Computed values

Zr_Ga-Fe_Ga in beta-Ga2O3 [C2/m] (charge +1, spin 5/2, on the Ga site with 6 O at a mean 2.00 Å and the Ga site with 6 O at a mean 2.00 Å, about C1 symmetry, nucleus: Fe with 6 O at 1.92 to 2.18 Å, part of the defect and with the most spin) was studied in HSE06 (remark: transition-metal guests' couplings missed their lab check; the orbital term is left out, and may be large), where its principal value of A(⁵⁷Fe) closest to zero equals -20.8 MHz, its ⁵⁷Fe hyperfine principal value of intermediate magnitude equals -21.0 MHz, its largest-magnitude principal component of A(⁵⁷Fe) equals -21.0 MHz and its core polarisation contribution to the ⁵⁷Fe Fermi contact coupling equals -30.0 MHz.